Simulation summary

crystal, symmetry, method, electrical resistivity at 300 K [uOhm cm]
trigonal TaNbMo2C2, P3m1, r2SCAN meta-GGA, 14